Simulation summary

With B3LYP-D4/C-PCM, we obtain for the first transition state in the aqueous cleavage of the Si-O bond of Si(NHSiH3)2(OH)-OSiH3 (a cluster model of silicon oxynitride) by water (3 further explicit waters, in pure water, associative path; at this point: Si-O forms and 2 H transfers) a r(Si–O_leaving) of 1.768 Å, an unsigned wavenumber of the imaginary mode of 691 cm-1, a length of the forming Si–O bond of 1.829 Å and a forming bond–leaving group bond angle of 177 degrees.

Calculations on a self-supporting film (orientation (001), thickness 1.11 nm) of nickel monosilicide in Pnma, orthorhombic ([010] transport at 300 K, 16 atomic layers, two Si-terminated surfaces with an as-cut outer Si–Ni interlayer distance of 0.59 Å) with r2SCAN meta-GGA (remark: not checked against measurements) yield a ballistic-limit G/W of 7.51 G₀/nm, a Sharvin conductance per unit cross section GSh/A of 0.522 ×10¹⁵ S/m², a bulk-normalized ballistic conductance per area of 0.922 and a (σ/τ)/(σ/τ)_bulk at equal constant τ of 0.674.